DFT results

When Zr4VIrGa2 (space group #139) is calculated with HSEsol (remark: doubtful: it includes the strain energy of another functional's geometry), the mixing enthalpy with respect to I4/mmm Zr5IrGa2 and I4/mmm V5IrGa2 is -91.70 meV atom⁻¹.